First-principles data

thiospinel CuZr2S4
functional: r2SCAN
phonon energy below which half of the resistivity at 77 K lies: 12 meV

In3SbTe2 in Immm
functional: PBEsol+SOC
phonon energy below which half of the resistivity at 77 K lies: 10 meV

Heusler YPd2Sn
functional: PBEsol+SOC
phonon energy below which half of the resistivity at 77 K lies: 3.7 meV

ordered ScSe0.2S0.8 in R-3m
functional: r2SCAN
phonon energy below which half of the resistivity at 77 K lies: 14 meV

β-NbH
functional: r2SCAN
phonon energy below which half of the resistivity at 77 K lies: 20 meV

Sc5Ni4Ga in P4/mmm
functional: r2SCAN
phonon energy below which half of the resistivity at 77 K lies: 11 meV

MoIr3 in P63/mmc
functional: PBEsol+SOC
phonon energy below which half of the resistivity at 77 K lies: 18 meV

TiNb3V8 in P3m1
functional: r2SCAN
phonon energy below which half of the resistivity at 77 K lies: 18 meV